amorphous InGaZnO4 (cooled at 3 K/ps), In atom (bonded to 6 O at 2.11 to 2.57 Å), defect-free, quenched sample 8
functional: LAK on r2SCAN geometries
remark: such values missed their lab check, which had only other elements; a learned potential made the glass
quadrupole coupling C_Q of ¹¹⁵In: 202 MHz

amorphous multicomponent oxide with In, Ga and Zn cations in a mole ratio of 10:1:1, In atom (neighbours O at 2.01, 2.09, 2.09, 2.41 and 2.41 Å; nearest metal In at 3.14 Å; 2.48 Å from the defect) at an O vacancy (charge +2; the missing O was bonded to 2 In, 1 Ga and 1 Zn; nearest metals Zn at 1.9 Å, In at 2.3 Å, In at 2.5 Å, Ga at 2.5 Å and Ga at 3.6 Å)
functional: r²SCAN
remark: such values missed their lab check, which had only other elements; a learned potential made the glass
quadrupole coupling C_Q of ¹¹⁵In: -385 MHz
field-gradient asymmetry η: 0.61

amorphous multicomponent oxide with In, Ga and Zn cations in a mole ratio of 2:1:1, In atom (bonded to 6 O; 3.12 Å from the defect) at interstitial H (charge -1; as a hydroxyl; nearest metals In at 2.8 Å, In at 2.8 Å, In at 2.9 Å, In at 3.0 Å and In at 3.1 Å)
functional: r²SCAN
remark: such values missed their lab check, which had only other elements; a learned potential made the glass; it may ionize in a larger cell; metals trap two of the electrons, and in HSE06 such forms are almost never as stable as charge +1; includes a lasting rearrangement of the glass
quadrupole coupling C_Q of ¹¹⁵In: 345 MHz
field-gradient asymmetry η: 0.74

non-crystalline In-Zn oxide of metal composition In:Zn = 1:3, In atom (bonded to 5 O; 2.68 Å from the defect) at interstitial H (charge +1; as a hydroxyl; nearest metals Zn at 2.2 Å, Zn at 2.3 Å, In at 2.7 Å, In at 2.8 Å and Zn at 2.9 Å)
functional: r²SCAN
remark: such values missed their lab check, which had only other elements; a learned potential made the glass
quadrupole coupling C_Q of ¹¹⁵In: 310 MHz
field-gradient asymmetry η: 0.21

amorphous In-Ga oxide (In:Ga = 3:1), In atom (bonded to 5 O; to 6 O without the defect; 2.52 Å from the defect) at an O vacancy holding one H (charge +1; as H on metal; the missing O was bonded to 3 In and 1 Ga; nearest metals Ga at 1.7 Å, In at 2.2 Å, In at 2.5 Å, Ga at 3.3 Å and In at 3.4 Å)
functional: r²SCAN
remark: such values missed their lab check, which had only other elements; a learned potential made the glass
quadrupole coupling C_Q of ¹¹⁵In: 131 MHz
field-gradient asymmetry η: 0.69

non-crystalline In-Zn oxide of metal composition In:Zn = 2:1, In atom (bonded to 6 O; 2.92 Å from the defect) at an O vacancy holding two H (charge +2; as one H on metal and a hydroxyl; the missing O was bonded to 4 In; nearest metals In at 2.1 Å, In at 2.2 Å, In at 2.7 Å, In at 3.1 Å and In at 3.5 Å)
functional: HSE06 on r2SCAN geometries
remark: such values missed their lab check, which had only other elements; a learned potential made the glass
quadrupole coupling C_Q of ¹¹⁵In: -221 MHz

amorphous In-Ga-Zn oxide (In:Ga:Zn = 4:1:1), In atom (neighbours O at 2.05, 2.05, 2.23 and 2.32 Å; H at 1.86 Å; nearest metal In at 3.14 Å; 1.86 Å from the defect) at an O vacancy holding two H (charge +2; as one H on metal and a hydroxyl; the missing O was bonded to 4 In; nearest metals In at 2.1 Å, In at 2.2 Å, In at 2.3 Å, In at 2.7 Å and In at 3.6 Å)
functional: r²SCAN
remark: such values missed their lab check, which had only other elements; a learned potential made the glass; includes a lasting rearrangement of the glass
quadrupole coupling C_Q of ¹¹⁵In: -281 MHz
field-gradient asymmetry η: 0.41

amorphous multicomponent oxide with In, Ga and Zn cations in a mole ratio of 4:2:3, In atom (bonded to 7 O at 2.15 to 2.40 Å), defect-free, quenched sample 3
functional: r²SCAN
remark: such values missed their lab check, which had only other elements; a learned potential made the glass
quadrupole coupling C_Q of ¹¹⁵In: -122 MHz
field-gradient asymmetry η: 0.58

amorphous multicomponent oxide with In, Ga and Zn cations in a mole ratio of 2:2:1, In atom (bonded to 4 O; 3.69 Å from the defect) at interstitial H (charge -1; as H on metal; nearest metals In at 1.9 Å, In at 1.9 Å, Zn at 3.0 Å, Ga at 3.3 Å and In at 3.4 Å)
functional: HSE06 on r2SCAN geometries
remark: such values missed their lab check, which had only other elements; a learned potential made the glass; usually not the lowest form at this charge
quadrupole coupling C_Q of ¹¹⁵In: -301 MHz

amorphous multicomponent oxide with In, Ga and Zn cations in a mole ratio of 1:1:2, In atom (bonded to 4 O and 1 H; to 4 O without the defect; 1.90 Å from the defect) at interstitial H (charge -1; as H on metal; nearest metals Zn at 1.7 Å, In at 1.9 Å, Ga at 2.9 Å, Zn at 3.4 Å and Zn at 3.5 Å)
functional: HSE06 on r2SCAN geometries
remark: such values missed their lab check, which had only other elements; a learned potential made the glass; usually not the lowest form at this charge
quadrupole coupling C_Q of ¹¹⁵In: 272 MHz

amorphous multicomponent oxide with In, Ga and Zn cations in a mole ratio of 2:1:2, In atom (bonded to 5 O; 3.26 Å from the defect) at an O vacancy (charge +2; the missing O was bonded to 3 In; nearest metals In at 2.5 Å, In at 2.5 Å, In at 2.5 Å, In at 3.3 Å and Zn at 3.4 Å)
functional: HSE06 on r2SCAN geometries
remark: such values missed their lab check, which had only other elements; a learned potential made the glass; includes a lasting rearrangement of the glass
quadrupole coupling C_Q of ¹¹⁵In: 270 MHz

In2O3 with an amorphous structure, In atom (bonded to 6 O at 2.12 to 2.32 Å), defect-free, quenched sample 3
functional: HSE06 on r2SCAN geometries
remark: such values missed their lab check, which had only other elements; a learned potential made the glass; the sign means little, as η is near 1
quadrupole coupling C_Q of ¹¹⁵In: -154 MHz